First-principles data

Within DFT-LDA, ZrPtSi(110) (space group F$\bar{4}$3m) (4.3 Å film) is found to have a work function of 3.90 eV.

Within r²SCAN, the (010) surface of RuNiGe2 (space group Pmn21) (16.8 Å film) is found to have a work function of 4.50 eV.

A freestanding sheet of Hf$_2$ZrSe$_4$Te$_2$ (space group C2/m) (2 layers) was studied in PBE+D3(BJ), where its work function equals 4.98 eV.

Within GGA-PBEsol, rock-salt InN(001) (space group Fm$\bar{3}$m) (9.3 Å film) is found to have a work function of 4.32 eV.

Within DFT-LDA, the (100) surface plane of white tin (Sn) (17.3 Å film) is found to have a work function of 4.28 eV. When it is measured, the work function is 4.4 eV ((100) face).

Within RPBE, a freestanding sheet of HfSTe is found to have a work function of 4.82 eV.

Hf$_6$CN$_5$(100) (space group C2/m) (20.3 Å film) was studied in AM05, where its work function equals 2.02 eV.

IrCu$_5$Al$_4$(010) (space group C2/m) (6.0 Å film) was studied in r²SCAN, where its work function equals 4.72 eV.